According to r2SCAN, a neutral Fe antisite on the Rh site in Fe4RhPt (F-43m, cubic) (24 atoms/cell) has a DOS near EF (about ±0.4 eV) of 0.644 states/eV per atom, a spin polarization near EF of -56.39 %, a net μ_spin per cell of 51.41 μB and a maximum atom-resolved spin moment of 3.240 μB.
At the HSEsol level, a Nb-for-Ti substitution in TiPtNiZn (I-4m2, tetragonal) (1 out of 8) shows a DOS near EF (about ±0.4 eV) of 0.434 states/eV per atom.